Computed values

Crystal, System, Method, Remark, Result
8-formula-unit SrZrO3 perovskite supercell with 1 Ga substituted for Zr and 1 F for O, "lowest-energy configuration found, zero stress, space group P1", r2SCAN+rVV10, not checked against measurements, effective coordination number of Zr 6; largest displacement of Zr from its ideal site 0.13 Å; mean bond length of Ga 2.004 Å; shortest bond of Ga 1.929 Å; effective coordination number of Ga 5.7; largest displacement of Ga from its ideal site 0.13 Å
bare α-Al2O3(0001), "Ti atom (bonded to 4 O, and to 3 O of the surface) of intact adsorbed Ti(OMe)4, coverage 0.73 per nm²", r2SCAN on r2SCAN+rVV10 geometries, -, Bader charge of Ti (ground state) 2.30 e
(111) face of bare aluminum, "ordered monolayer of the thiol C18H38S (R-SH → RS* + ½ H2, R = octadecyl), 1-molecule cell, 4.84 molecules/nm²", optB88-vdW on rev-vdW-DF2 geometries, not checked against measurements; noisy by about 0.05 eV, work function of the uncoated surface 4.26 eV
bimolecular gas-phase abstraction step CH3 + ReF6 → CH3F + ReF5, -, transition-state theory with Eckart tunneling on CCSD(T)//ωB97X-D3(BJ), "not checked against measurements; a large T1 diagnostic; strong spin-orbit coupling is left out; its basis overbinds saddles with such heavy atoms, so the barrier is probably too low", "log10 of the rate constant in cm³ molecule⁻¹ s⁻¹ (100 °C, high-pressure limit) -17.1; log10 of the rate constant in cm³ molecule⁻¹ s⁻¹ (200 °C, high-pressure limit) -16.0; log10 of the rate constant in cm³ molecule⁻¹ s⁻¹ (300 °C, high-pressure limit) -15.3; log10 of the rate constant in cm³ molecule⁻¹ s⁻¹ (400 °C, high-pressure limit) -14.7"
C at interstitial positions of the Σ5 (210)[001] symmetric tilt grain boundary in fcc Cu, "coverage of 1 C per 0.14 nm² of grain boundary, strained in tension perpendicular to the boundary at 0 K without Poisson contraction, 30-site bicrystal supercell with a smallest lateral dimension of 3.6 Å and boundaries separated by 12 Å", RPBE, not checked against measurements, change in the ideal tensile strength from the clean boundary's -10.7 %
non-crystalline In–Ga–Zn oxide with [In]:[Ga]:[Zn] = 1:4:1, "O atom (of a hydroxyl; neighbours Ga at 1.90 Å (which has 4 O), Ga at 2.05 Å (5 O); H at 0.984 Å; 0.98 Å from the defect) at interstitial H (charge +1; as a hydroxyl; nearest metals Ga at 2.4 Å, Ga at 2.4 Å, Ga at 2.8 Å, Zn at 3.0 Å and Ga at 3.1 Å), 1 eV smearing, energy calibration from the experimental ZnO peak position", r2SCAN with half a core hole, such values missed their lab check; a learned potential made the glass, onset of the O K-edge absorption (where the cross-section reaches 0.25 Mb) 534.11 eV; centroid of the O K-edge absorption (over 528 to 548 eV) 540.08 eV; peak energy of the O K-edge absorption (the only peak) 539.5 eV
distorted form of the adsorbate-free c-TaN(100) surface, "N atom (bonded to 3 Si, and to Ta of the surface) of intact adsorbed trisilylamine, surface coverage 0.65 nm⁻²", r2SCAN ΔSCF on r2SCAN+rVV10 geometries, "its lab check passed, but had no case like this; the thin slab distorts; the surface is metastable, as it has a lower form; the slab is probably too thin, so it may be 0.4 eV off; at best metastable, as a reacted form is lower; a bond of the surface opens", "core-level N 1s binding energy (from the Fermi level, calibrated to one measured line) 398.52 eV; core-level N 1s binding-energy shift (relative to the substrate's own line) 0.10 eV; initial-state part of the N 1s shift (relative to the substrate's own line) -0.93 eV; final-state (screening) part of the N 1s shift (relative to the substrate's own line) 1.03 eV"
Al(CH3CH(CH2)CH3)Cl2 adsorbed on Al/Cu-terminated η2-CuAl(001) (axes b < c < a), -, rev-vdW-DF2, this method missed its lab check on binding energies, harmonic free energy of adsorption at 10 Pa (200 °C) -0.82 eV; harmonic free energy of adsorption at 10 Pa (300 °C) -0.54 eV; harmonic free energy of adsorption at 10 Pa (400 °C) -0.26 eV